Simulation summary

DFT-PBEsol predicts that the (013) Sc7Al3 surface (Immm, No. 71) has a work function of 3.1 eV. DFT-HSE06 predicts that Sr2PdO3 (C2/c) has a net moment of 0.0 μB per atom. the Boltzmann equation for a metal (r2SCAN, scaled by Ziman's formula, with PBEsol's spin-orbit correction) predicts that Ca2Ir2Si (C2/c) has a phonon-limited resistivity at 77 K by Ziman's formula of 4.90 μΩ cm. PBEsol, for the best-conducting or the mean polarisation gives Ti5Sn3O (P63/mcm, No. 193) (wavelength: 633, thickness: 10) (remark: above a zero of ε1 at 0.78 eV that is too damped to count) an energy of the lowest plasmon for the best-conducting or the mean polarisation of 15.46 eV. r2SCAN+rVV10 gives Pd4Au3Ga (I4/mmm, No. 139) a shear modulus of 44 GPa and a Young's modulus of 122 GPa. PBEsol with the coupling to phonons predicts that Y3Ir3Zn (Cmcm, No. 63) has a Sommerfeld coefficient γ of 15.07 mJ/(mol K²). r2SCAN+rVV10 predicts that the (102) stannite Cu2CdGeTe4 surface has a surface energy of 0.5 J/m². strained cells' levels (r2SCAN, without spin-orbit coupling) predicts that Sr3Ga2As4 (C2/c) has a holes' deformation potential of 1.5 eV. HSE06+D3 gives Ag2SnTe2Se (Cmc21, No. 36) an energy of formation of -0.1 eV per atom. r2SCAN+rVV10 gives Cu3Ta7O19 (P63/m) an energy of formation of -2.7 eV per atom. DFT-HSE06 predicts that orthorhombic RbBF4 has a net moment of 0.0 μB per atom. In experiments on AlN (P63mc), the band gap is 6.28 eV (hexagonal, 0 K). GW (G0W0@r2SCAN) gives 2H-AlN (start: r²SCAN) a computed band gap of 6.4 eV.